First-principles data

Q: What does r2SCAN+rVV10 give for an M-phase (P21/c) HfO2 (111) film with 5 layers of metal ions and vacuum on both sides (adsorbate-free (2 × 1) surface unit cell) (remark: the same calculation in HSE06 missed its lab check; the k-mesh can miss a band edge)?
A: The mean bulk-based ionization potential (IP) of the top and bottom surfaces is 7.36 eV.

Task: estimate the r2SCAN+rVV10 result for a free-standing (001) film of 6 cation layers cut from polar orthorhombic (Pca21) Hf0.5Zr0.5O2 (polar axis c, Hf and Zr in alternate planes, bare, faces named by its polarization as cut) (remark: not checked against measurements; the film left that phase as it relaxed, and what it became depends on the search; the k-mesh can miss a band edge).
Answer: IP of the P+ surface 7.30 eV, ionisation energy at the polarisation's negative face 7.35 eV, electron affinity (EA) on the face with positive polarisation charge 3.23 eV, electron affinity of the negative polar surface 3.28 eV and calculated bandgap (counting any surface states) 4.07 eV

Task: estimate the HSE06 on r2SCAN+rVV10 geometries result for a freestanding (100)-oriented nonpolar Pbcn ZrO2 thin film with a thickness of 6 cation layers (planes indexed in a 5.0 × 5.6 × 5.2 Å lattice, strained by +3% along both in-plane axes, bare surfaces) (remark: this method missed its lab check; the Pbcn crystal isn't quite a minimum; the k-mesh can miss a band edge).
Answer: mean bulk-based ionization potential (IP) of the top and bottom surfaces 8.63 eV

Q: What does one-shot HSE06 on r2SCAN+rVV10 orbitals and geometries give for free-standing α-Ga2O3 in the corundum structure (R-3c, (0001) slab, thickness = 6 cation layers) (planes indexed using lattice constants 5.0, 5.0, 13.4 Å, after adsorption of 1 H2O on each face of the 22 Å² cell) (remark: this method missed its lab check; sensitive to the arrangement of H; the k-mesh can miss a band edge)?
A: The mean bulk-based ionization potential (IP) of the top and bottom surfaces is 8.79 eV.